Computed values

Q: What does r2SCAN give for YScCu2 (P4/mmm)?
A: The shear modulus is 38.9 GPa, the Young's modulus is 101 GPa, the Poisson ratio is 0.30, the density is 5.77 g/cm³, the hydrostatic bulk modulus is 83.9 GPa and the universal anisotropy index is 0.03.

Task: estimate the r2SCAN result for Sr2Pd3Si5 (Ibam).
Answer: shear modulus 50.2 GPa, Young's modulus 130 GPa, Poisson ratio 0.29, density 5.77 g/cm³, hydrostatic bulk modulus 102 GPa and universal anisotropy index 0.33

Task: estimate the r2SCAN result for Ag5InSn2 (I4/mmm).
Answer: shear modulus 13.6 GPa, Young's modulus 38.5 GPa, Poisson ratio 0.42, density 9.31 g/cm³, hydrostatic bulk modulus 79.1 GPa and universal anisotropy index 0.91

Q: What does r2SCAN give for BaSrZnWO6 (F-43m)?
A: The shear modulus is 67.5 GPa, the Young's modulus is 176 GPa, the Poisson ratio is 0.30, the density is 7.29 g/cm³, the hydrostatic bulk modulus is 148 GPa and the universal anisotropy index is 0.43.

Task: estimate the r2SCAN result for BiO2 (Pnna).
Answer: shear modulus 34.0 GPa, Young's modulus 90.4 GPa, Poisson ratio 0.33, density 8.96 g/cm³, hydrostatic bulk modulus 87.5 GPa and universal anisotropy index 2.5

Task: estimate the r²SCAN+rVV10 result for C7H3OClF2 (P-1).
Answer: shear modulus 5.9 GPa, Young's modulus 15.4 GPa, Poisson ratio 0.30, density 1.83 g/cm³, hydrostatic bulk modulus 12.1 GPa and universal anisotropy index 6.1

Task: estimate the r2SCAN result for YAgF4 (P4/mmm).
Answer: shear modulus 32.1 GPa, Young's modulus 85.9 GPa, Poisson ratio 0.34, density 5.31 g/cm³, hydrostatic bulk modulus 86.9 GPa and universal anisotropy index 0.89

Task: estimate the r2SCAN result for corundum-type In2O3.
Answer: shear modulus 68.5 GPa, Young's modulus 182 GPa, Poisson ratio 0.33, density 7.23 g/cm³, hydrostatic bulk modulus 173 GPa and universal anisotropy index 0.14
In experiments on In2O3 (R-3c), the density is 7.3115 g/cm³ (α, corundum) and the bulk modulus is 215.1 GPa (hexagonal). In experiments on In2O3 (phase not stated), the Young's modulus is 160.03 GPa (film, 298 K, crystallised by plasma bombardment at -800 V bias, on glass, 30 nm indentation depth, nanoindentation).